Simulation summary

LDA gives a neutral N vacancy (site 1 of 3) in PbN3Cl (P21/m) (40-atom cell, from the pure elements) (remark: doubtful: it includes the strain energy of another functional's geometry) a defect formation enthalpy ΔHf of 0.9 eV.

HSE06+BSE predicts that Al₂ZrO₅ (Cmcm, No. 63) has an Eb^exc of the direct-exciton ground state of 1.105 eV, a spectral position of the lowest-energy bright exciton of 5.628 eV and a RI at 589 nm (incl. excitons) of 1.944.